DFT results

Ba2ZnSbO6 in Fm-3m
functional: G0W0@r2SCAN
band narrowing at EF from r2SCAN to G0W0: 10 %
occupied quasiparticle bandwidth from one-shot GW on r2SCAN: 6.36 eV
Fermi-level renormalisation factor Z from single-shot GW on r²SCAN: 0.48

tetragonal KSr₃Hf₂Nb₂O₁₂ in P4̄m2
functional: G0W0@r2SCAN
band narrowing at EF from r2SCAN to G0W0: 10 %
occupied quasiparticle bandwidth from one-shot GW on r2SCAN: 0.35 eV
Fermi-level renormalisation factor Z from single-shot GW on r²SCAN: 0.57

tetragonal Sr₄Ta₃O₁₀ in I4/mmm
functional: G0W0@r2SCAN
band narrowing at EF from r2SCAN to G0W0: 2 %
occupied quasiparticle bandwidth from one-shot GW on r2SCAN: 1.40 eV
Fermi-level renormalisation factor Z from single-shot GW on r²SCAN: 0.63

rhombohedral LiGeS₂ in R3̄m
functional: G0W0@r2SCAN
band narrowing at EF from r2SCAN to G0W0: 2 %
occupied quasiparticle bandwidth from one-shot GW on r2SCAN: 6.71 eV
Fermi-level renormalisation factor Z from single-shot GW on r²SCAN: 0.67

monoclinic Bi₅In₂O₁₂ in C2/m
functional: G0W0@r2SCAN
band narrowing at EF from r2SCAN to G0W0: -11 %
occupied quasiparticle bandwidth from one-shot GW on r2SCAN: 6.15 eV
Fermi-level renormalisation factor Z from single-shot GW on r²SCAN: 0.59

monoclinic Ca₂TiNbO₆ in P2₁/c
functional: G0W0@r2SCAN
band narrowing at EF from r2SCAN to G0W0: 11 %
occupied quasiparticle bandwidth from one-shot GW on r2SCAN: 0.50 eV
Fermi-level renormalisation factor Z from single-shot GW on r²SCAN: 0.56

orthorhombic Bi₃TeO₇ in C222₁
functional: G0W0@r2SCAN
band narrowing at EF from r2SCAN to G0W0: -10 %
occupied quasiparticle bandwidth from one-shot GW on r2SCAN: 0.64 eV
Fermi-level renormalisation factor Z from single-shot GW on r²SCAN: 0.59

cubic AlGe₂S₄ in Fd3̄m
functional: G0W0@r2SCAN
band narrowing at EF from r2SCAN to G0W0: 0.00 %
occupied quasiparticle bandwidth from one-shot GW on r2SCAN: 9.19 eV
Fermi-level renormalisation factor Z from single-shot GW on r²SCAN: 0.65

rhombohedral Ba₂BiCdO₆ in R3̄
functional: G0W0@r2SCAN
band narrowing at EF from r2SCAN to G0W0: 0.00 %
occupied quasiparticle bandwidth from one-shot GW on r2SCAN: 5.09 eV
Fermi-level renormalisation factor Z from single-shot GW on r²SCAN: 0.52

Nb3S4 in P63/m
functional: G0W0@r2SCAN
band narrowing at EF from r2SCAN to G0W0: -2 %
occupied quasiparticle bandwidth from one-shot GW on r2SCAN: 7.66 eV
Fermi-level renormalisation factor Z from single-shot GW on r²SCAN: 0.67

KSr3Ti2Ta2O12 in R-3m
functional: G0W0@r2SCAN
band narrowing at EF from r2SCAN to G0W0: 7 %
occupied quasiparticle bandwidth from one-shot GW on r2SCAN: 0.35 eV
Fermi-level renormalisation factor Z from single-shot GW on r²SCAN: 0.56

cubic LiSb₂S₄ in Fd3̄m
functional: G0W0@r2SCAN
band narrowing at EF from r2SCAN to G0W0: -3 %
occupied quasiparticle bandwidth from one-shot GW on r2SCAN: 1.35 eV
Fermi-level renormalisation factor Z from single-shot GW on r²SCAN: 0.64

KBaHfWO6 in F-43m
functional: G0W0@r2SCAN
band narrowing at EF from r2SCAN to G0W0: 8 %
occupied quasiparticle bandwidth from one-shot GW on r2SCAN: 0.54 eV
Fermi-level renormalisation factor Z from single-shot GW on r²SCAN: 0.60

SbBr4 in P-43m
functional: G0W0@r2SCAN
band narrowing at EF from r2SCAN to G0W0: -1 %
occupied quasiparticle bandwidth from one-shot GW on r2SCAN: 1.19 eV
Fermi-level renormalisation factor Z from single-shot GW on r²SCAN: 0.52

rhombohedral Sb₂O₃F₃ in R32
functional: G0W0@r2SCAN
band narrowing at EF from r2SCAN to G0W0: -3 %
occupied quasiparticle bandwidth from one-shot GW on r2SCAN: 2.21 eV
Fermi-level renormalisation factor Z from single-shot GW on r²SCAN: 0.61

cubic Ba₂HgTaO₆ in Fm3̄m
functional: G0W0@r2SCAN
band narrowing at EF from r2SCAN to G0W0: -10 %
occupied quasiparticle bandwidth from one-shot GW on r2SCAN: 4.61 eV
Fermi-level renormalisation factor Z from single-shot GW on r²SCAN: 0.59

trigonal Tl₂Sb₃AsO₁₂ in P312
functional: G0W0@r2SCAN
band narrowing at EF from r2SCAN to G0W0: -4 %
occupied quasiparticle bandwidth from one-shot GW on r2SCAN: 13.34 eV
Fermi-level renormalisation factor Z from single-shot GW on r²SCAN: 0.57

tetragonal TlIn₂S₄ in I4̄
functional: G0W0@r2SCAN
band narrowing at EF from r2SCAN to G0W0: -7 %
occupied quasiparticle bandwidth from one-shot GW on r2SCAN: 0.99 eV
Fermi-level renormalisation factor Z from single-shot GW on r²SCAN: 0.58

tetragonal KBa₃Ti₂Ta₂O₁₂ in P4̄m2
functional: G0W0@r2SCAN
band narrowing at EF from r2SCAN to G0W0: 9 %
occupied quasiparticle bandwidth from one-shot GW on r2SCAN: 0.31 eV
Fermi-level renormalisation factor Z from single-shot GW on r²SCAN: 0.55

cubic bismuth dioxide in Fm3̄m
functional: G0W0@r2SCAN
band narrowing at EF from r2SCAN to G0W0: 2 %
occupied quasiparticle bandwidth from one-shot GW on r2SCAN: 11.13 eV
Fermi-level renormalisation factor Z from single-shot GW on r²SCAN: 0.61

Cs2HgSbCl6 in Fm-3m
functional: G0W0@r2SCAN
band narrowing at EF from r2SCAN to G0W0: 1 %
occupied quasiparticle bandwidth from one-shot GW on r2SCAN: 0.84 eV
Fermi-level renormalisation factor Z from single-shot GW on r²SCAN: 0.65

hexagonal InNb₃S₆ in P6̄2m
functional: G0W0@r2SCAN
band narrowing at EF from r2SCAN to G0W0: 1 %
occupied quasiparticle bandwidth from one-shot GW on r2SCAN: 7.65 eV
Fermi-level renormalisation factor Z from single-shot GW on r²SCAN: 0.68

cubic TlMgGa₄O₈ in F4̄3m
functional: G0W0@r2SCAN
band narrowing at EF from r2SCAN to G0W0: -4 %
occupied quasiparticle bandwidth from one-shot GW on r2SCAN: 2.20 eV
Fermi-level renormalisation factor Z from single-shot GW on r²SCAN: 0.57

tetragonal zirconium sesquioxide in P4̄m2
functional: G0W0@r2SCAN
band narrowing at EF from r2SCAN to G0W0: -7 %
occupied quasiparticle bandwidth from one-shot GW on r2SCAN: 3.12 eV
Fermi-level renormalisation factor Z from single-shot GW on r²SCAN: 0.67